Computed values

r2SCAN gives alpha-Zr5Si4 a density of 5.67 g/cm^3, a decomposition energy ΔE_d (compound minus competing phases) of 0 meV/atom, a cohesive energy of 6.19 eV/atom and an electronic density of states at the Fermi level N(E_F) of 0.52 per eV per atom. In the lab, Zr5Si4 (P41212) shows a density of 5.682 g/cm³ (X-ray).
r²SCAN+rVV10 gives MgCl2 (0001) grown on MgSe2 (110) an interface separation energy of 0.160 J/m^2, a shortest distance across the interface of 3.17 Å and an interface dipole barrier of -0.122 eV.